{"compound": "amorphous In-Ga-Zn-O (In:Ga:Zn = 2:1:1)", "system": "O atom (bonded to 3 In; 3.95 Å from the defect) at an O vacancy holding one H (charge +1; as H on metal; the missing O was bonded to 4 In; nearest metals In at 2.0 Å, In at 2.3 Å, In at 2.5 Å, In at 2.7 Å and In at 3.6 Å)", "method": "HSE06 on r2SCAN geometries", "remark": "such values missed their lab check; a learned potential made the glass", "¹⁷O quadrupole coupling constant (C_Q) [MHz]": -5.43}
{"compound": "the aqueous reaction HF + SiF3(NH2) → SiF4 + NH3", "system": "undissociated molecules at 1 mol/L in pure water, no explicit solvent", "method": "ωB97M-V/SMD//B3LYP-D4", "remark": "checked against only a few measurements; the continuum hydrates HF too weakly", "Gibbs free energy of reaction at 25 °C [kJ/mol]": -42.9, "electronic reaction energy [kJ/mol]": -44.8}
{"compound": "gaseous Al(OEt)3", "method": "PBE0-D3(BJ)", "Al-O bond distance, center to ligand [angstrom]": 1.681, "intrinsic atomic orbital partial charge on the central aluminum [e]": 1.46, "q_Bader(Al), central atom [e]": 2.52}
{"compound": "rearranged form of bare monoclinic HfO2(001), after adsorbing 2.8 HCl per nm²", "system": "reaction HCl(g) → HCl(surface, split or whole), 1.05 nm² cell", "method": "RPBE//r2SCAN+rVV10", "remark": "not checked against measurements", "mean ΔE_rxn from zero up to this coverage [eV]": -1.24, "avg. reaction energy, initial coverage 0.9 nm⁻², final coverage as stated [eV]": -0.88}